DFT results

We ran harmonic transition-state theory on optB88-vdW//rev-vdW-DF2 on the reaction Ru(CH3)Cp(CO)2* → RuCp(CO)2* + CH3* on Ru(0001) precovered with 10.1 O per nm² (cell cross-section 1.59 nm^2) (remark: the same calculation in rev-vdW-DF2 missed its lab check on clean surfaces' barriers; may be too fast, as any rise to the separated fragments isn't counted) and found that its log10 of the forward rate coefficient in s⁻¹ at 200 °C is 4.9, its log10 of the forward rate coefficient in s⁻¹ at 300 °C is 6.6 and its log10 of the forward rate coefficient in s⁻¹ at 400 °C is 7.8.
When NH3* → NH2* + H* on Ir(211) with 1.6 hfac ligands per nm² preadsorbed (1.82 nm² cell, hfac: hexafluoroacetylacetonate) is calculated with harmonic transition-state theory on rev-vdW-DF2 (remark: this method missed its lab check on clean surfaces' barriers), the log10 of the forward rate coefficient in s⁻¹ at 200 °C is 2.4, the log10 of the forward rate coefficient in s⁻¹ at 300 °C is 4.3, the log10 of the forward rate coefficient in s⁻¹ at 400 °C is 5.6 and the log10 of the backward rate constant in site⁻¹ s⁻¹ at 300 °C and unit coverages is 0.7.
When the reaction CH3CH2OH* → CH3CHOH* + H* on Mo(110) precovered with 4.5 N(CH3)2 per nm² (1.12 nm² cell) is calculated with harmonic transition-state theory on optB88-vdW//rev-vdW-DF2 (remark: the same calculation in rev-vdW-DF2 missed its lab check on clean surfaces' barriers; the layer rearranges into a higher form than its reference, and a lower one may exist), the log10 of the forward rate coefficient in s⁻¹ at 200 °C is 4.0, the log10 of the forward rate coefficient in s⁻¹ at 300 °C is 5.2, the log10 of the forward rate coefficient in s⁻¹ at 400 °C is 6.1, the log10 of the backward rate constant in site⁻¹ s⁻¹ at 300 °C and unit coverages is 5.4 and the log10 of the unblocked reaction probability per gas-surface encounter at 300 °C (no blocking by the layer) is -6.8.
When *CH2C(OH)CHCO → *CH2C(O)CHCO + *H over Rh(100) is calculated with harmonic transition-state theory on r²SCAN+rVV10//rev-vdW-DF2 (remark: the same calculation in rev-vdW-DF2 missed its lab check on barriers), the log10 of the forward rate coefficient in s⁻¹ at 200 °C is 9.2, the log10 of the forward rate coefficient in s⁻¹ at 300 °C is 9.9, the log10 of the forward rate coefficient in s⁻¹ at 400 °C is 10.3, the log10 of the backward rate constant in site⁻¹ s⁻¹ at 300 °C and unit coverages is 2.7 and the log10 of the reaction probability per incident gas molecule at 300 °C is 0.0.